Computed values

wurtzite Al0.67Sc0.33N(0001) capacitor with short-circuited Mo(110) electrodes, 8 cation planes thick, ordered alloy with zigzag chains of the rarer cation, bcc Mo strained to fit the film, single domain, with Mg in place of all the outermost cations at its top interface
functional: PBEsol on r2SCAN+rVV10 geometries
remark: not checked against measurements; an interface reacted; such voltages were far off in lab checks, mostly with the wrong sign
built-in bias from the top-minus-bottom electron barrier difference at zero electric displacement: 0.23 V

ferroelectric Pca2_1 Hf0.5Zr0.5O2(001) film sandwiched between Ti-terminated TiN(111) electrodes under short-circuit conditions, 8 cation planes thick, ordered alloy, rock-salt TiN strained to fit the film, abrupt single-domain model, polarization counted from cubic fluorite, with Ti in place of all the outermost cations at its top interface
functional: RPBE on r2SCAN+rVV10 geometries
remark: not checked against measurements; sensitive to spin; electrons in the film probably pin an interface's barrier; such voltages were far off in lab checks, mostly with the wrong sign
built-in bias from the top-minus-bottom electron barrier difference at zero electric displacement: 0.35 V

short-circuited Rh(111)/Hf0.5Zr0.5O2(111)/Rh(111) capacitor with the film in the ferroelectric Pca2_1 phase, 6 cation planes thick, ordered alloy, fcc Rh strained to fit the film, abrupt single-domain model, polarization counted from cubic fluorite, with 1 O removed for each outermost cation at its top interface
functional: PBEsol on r2SCAN+rVV10 geometries
remark: not checked against measurements; such voltages were far off in lab checks, mostly with the wrong sign
built-in bias from the top-minus-bottom electron barrier difference at zero electric displacement: -0.45 V